DFT results

crystal & space group & case & functional & remark & result \\
\hline
hcp nickel & - & Al substitutional, 1 out of 36 & r2SCAN meta-GGA & doubtful & substitutional energy -1.5 eV \\
Cs$_2$RbGaF$_6$ & #225 & (110) face, film 6.5 angstroms in thickness & HSE06 hybrid DFT & - & average nearest-neighbour interatomic distance 2.185 angstrom; z$_{max}$ − z$_{min}$ of the slab's atomic positions 5.112 angstrom; minimum atomic pair distance r$_{min}$ 1.863 angstrom \\
RhPt$_5$ & - & (100)-oriented slab, ~10 Å thick & HSE06 hybrid DFT & - & theoretical electronic band gap 0.0 eV \\
ZnIn$_6$GeN$_8$ & #6 & Al substitutional on In (site 6 of 6), 1 out of 12 & r2SCAN meta-GGA & - & lattice parameter a 6.000 angstrom; lattice parameter b 3.414 angstrom; c-axis length 11.12 angstrom; average distance from the dopant site to its 4 nearest neighbors 1.931 angstrom; volume change per atom -2.687 % \\
Cu$_9$ZnGa$_2$ & #123 & neutral missing Cu atom (site 4 of 4), 48-atom host supercell, chemical potentials taken from the elemental phases & HSE06 hybrid DFT & doubtful: it includes the strain energy of another functional's geometry & E$_f$ 0.8 eV \\
SnO$_2$ (tin(IV) oxide) & #227 & (001) face, film 4.5 angstroms in thickness & DFT-LDA & - & surface energy σ 1.1 J/m² \\
PtAg$_3$ & #166 & - & MACE-MPA-0 (machine-learned potential) & - & elastic stiffness coefficient c$_{44}$ 25.68 GPa; Poisson's ratio (Voigt–Reuss–Hill average) 0.354; isotropic aggregate V$_P$ 3.645 km/s; polycrystalline transverse sound velocity 1.733 km/s; Debye temperature from elastic constants 225.3 K \\
BaSn$_2$O$_3$ & #15 & (110) face, film 15.0 angstroms in thickness & r2SCAN meta-GGA & - & E$_{vac}$ − E$_{VBM}$ 4.6 eV \\
BaRhO$_6$I & #149 & neutral native Rh interstitial, 27-atom host supercell, chemical potentials taken from the elemental phases & PET-OMat-S (machine-learned potential) & - & E$_f$ 2.6 eV \\
MgZrPd2 & Fm-3m & (110) surface, 6.9 Å film & GGA-PBEsol & - & work function Φ 4.1 eV \\
LuTlS2 & R-3m & - & HSEsol & - & theoretical smallest direct gap 3.039 eV \\
CsICl$_6$ & #166 & (11$\bar{2}$0) face, film 10.0 angstroms in thickness & HSE06 hybrid DFT & - & CBM depth below vacuum 4.6 eV \\
Hf$_3$VN & #63 & - & r2SCAN meta-GGA & - & formation enthalpy -0.7 eV/atom \\
W$_2$V$_2$S$_7$Se & #156 & - & PBEsol+DMFT & - & largest lasting magnetic moment of any d shell in the paramagnetic regime 0.563 μ_B; largest instantaneous d-electron local moment 1.862 μ_B \\
CsRb$_2$MgBr$_5$ & #71 & Ca substitutional on Rb, 1 out of 8 & HSE06 hybrid DFT & doubtful & net magnetic moment of the simulation cell (spin only) 0.250 μ_B; largest local spin magnetic moment μ$_{spin}$ 0.029 μ_B \\
Al₂GaInN₄ & No. 38 & arsenic-for-nitrogen substitution (As_N) (next to 2 Al and 2 Ga), 1 out of 32 & HSE06 hybrid DFT & - & substitutional energy 2.0 eV \\
YSi2 & - & (10-11) film, about 8 Å thick & rev-vdW-DF2 & - & work function Φ 4.3 eV \\
TaW$_3$MoN$_5$ & #156 & neutral W-on-Mo antisite defect, 40-atom host supercell, chemical potentials taken from the elemental phases & r2SCAN+D3(BJ)-ATM & doubtful: the cells may differ in a second way, such as a distortion that only some of them made, so their differences needn't come from the stated change & E$_f$ 0.5 eV \\
CoAg & #156 & (11$\bar{2}$0) face, film 6.7 angstroms in thickness & r2SCAN meta-GGA & - & density of states within about 0.2 eV of the Fermi energy 0.551 states/eV per atom; spin polarization P close to the Fermi level -50.43 %; largest local spin magnetic moment μ$_{spin}$ 2.148 μ_B \\
Ca$_4$MgAu & #216 & - & GGA-PBEsol & - & bulk modulus B$_0$ 29 GPa \\
Nb$_2$CSe$_2$ & #164 & isolated sheet, 1L & LDA (VWN) & - & density of states within about 0.2 eV of the Fermi energy 0.194 states/eV per atom \\
Hf$_3$Co$_2$Cu$_3$ & #189 & - & GGA-PBEsol & - & V/N 15 Å3/atom \\
MgLaGa$_2$Al & #119 & (100) face, film 4.3 angstroms in thickness & GGA-PBEsol & - & density of states within about 0.2 eV of the Fermi energy 0.658 states/eV per atom \\
NiCu$_5$Al$_2$ & #70 & Hg substitutional on Al, 1 out of 8 & r2SCAN+SOC & - & density of states within about 0.4 eV of the Fermi energy 0.363 states/eV per atom \\